First-principles data

| crystal | space group | system | theory | result |
|---|---|---|---|---|
| CoTe2 | - | sheet, two layers, parallel, Te over Co | rev-vdW-DF2 | lattice parameter a 3.652 Å; mean nearest-neighbour (NN) spacing 2.538 Å; vertical distance between the top and bottom atoms 8.813 Å; centre-to-centre interlayer spacing 5.964 Å |
| Sb2Se2Te | - | sheet | r2SCAN+D3(BJ) | lattice parameter a 4.096 Å; mean nearest-neighbour (NN) spacing 2.870 Å; vertical distance between the top and bottom atoms 7.142 Å |
| Se1 Te1 W1 | - | ultrathin sheet, two monolayers in the same orientation, tellurium above selenium | rev-vdW-DF2 | lattice parameter a 3.415 Å; mean nearest-neighbour (NN) spacing 2.615 Å; vertical distance between the top and bottom atoms 10.98 Å; centre-to-centre interlayer spacing 7.467 Å |
| ordered In₀.₅Ga₀.₅Te | - | ultrathin sheet, 2L, parallel orientation, Te eclipsing Te | PBE+D3(BJ) | lattice parameter a 4.184 Å; mean nearest-neighbour (NN) spacing 2.696 Å; vertical distance between the top and bottom atoms 14.73 Å; centre-to-centre interlayer spacing 9.394 Å |
| Cd2 S2 Te1 Zn1 | Imm2 | - | PBE | lattice parameter a 4.214 Å; lattice parameter b 4.280 Å; c-axis lattice parameter 18.03 Å; theoretical density 4.921 g/cm^3; mean nearest-neighbour (NN) spacing 2.543 Å; average distance from S to its 4 nearest neighbors 2.546 Å |
| ordered Sn₀.₂₅Si₀.₂₅Ge₀.₅ | P3m1 | - | PBEsol | lattice parameter a 4.114 Å; c-axis lattice parameter 6.788 Å; theoretical density 4.875 g/cm^3; mean nearest-neighbour (NN) spacing 2.471 Å; average distance from Sn to its 4 nearest neighbors 2.576 Å |
| Bi1 Ge1 S4 Sb1 | - | ultrathin sheet | rev-vdW-DF2 | lattice parameter a 3.888 Å; mean nearest-neighbour (NN) spacing 2.678 Å; vertical distance between the top and bottom atoms 10.12 Å |
| S1 Se1 Zr1 | - | ultrathin sheet, two monolayers in the same orientation, selenium above zirconium | PBE+D3(BJ) | lattice parameter a 3.692 Å; mean nearest-neighbour (NN) spacing 2.598 Å; vertical distance between the top and bottom atoms 9.111 Å; centre-to-centre interlayer spacing 6.064 Å |